Calculated properties

Q: What does r2SCAN give for orthorhombic AgCrSnS$_4$ (Imma, orthorhombic)?
A: The electron m* (∥ a) is 0.33 m_0, the electron effective mass along [001] is 0.39 m_0 and the effective mass of electrons along the crystallographic b axis is 0.48 m_0.

Q: What does r2SCAN give for monoclinic V$_3$Ni$_7$ (C2/m, monoclinic)?
A: The number of 3d electrons per vanadium atom in filled states is 4.0, the DOS-weighted average of E − E$_F$ over occupied V 3d states is -2.58 eV, the number of 3d electrons per nickel atom in filled states is 8.8 and the DOS-weighted average of E − E$_F$ over occupied Ni 3d states is -2.49 eV.